Calculated properties

Within AM05, Mo (space group Im-3m) (-1.5% uniaxial strain along [001]) is found to have an in-plane ρ_0 × λ (⊥ c) of 5.819 10⁻¹⁶ Ω m², a c-axis resistivity–mean free path product of 5.666 10⁻¹⁶ Ω m², a strain energy of 5.143 meV/atom and an applied uniaxial stress (σ > 0 for tension) of -6.886 GPa.